DFT results

Crystal & Symmetry & Case & Theory & Remark & Result & measured \\
\hline
La2MgCo2 & P4/mbm & (100) surface & r²SCAN & - & electron work function 2.22 eV & - \\
FeO$_{3}$Ti & R3c & - & HSE06 & the magnetic order is undecided & maximum on-site magnetic moment 3.41 Bohr magnetons; magnetisation μ$_{0M}$ 0.00 T; ferromagnetic stabilization energy relative to the lowest competing magnetic order -51 meV per magnetic atom & FeO3Ti (R-3): ordered moment 4 μB (for Fe, approximate, neutron diffraction) \\